At the MACE-MPA-0 (machine-learned potential) level, Ta$_2$Nb$_3$Mn (R$\bar{3}$m) shows an incompressibility of 184 GPa.

At the DFT (PBEsol) level, Na$_2$LiInCl$_6$ (R3) shows an incompressibility of 15 GPa.

At the PET-OMat-S (machine-learned potential) level, Mg$_4$Co$_3$PtSb$_4$ (P$\bar{4}$3m) shows an incompressibility of 87 GPa.

At the DFT (PBEsol) level, V5Mo3 (Cmmm) shows an incompressibility of 228 GPa.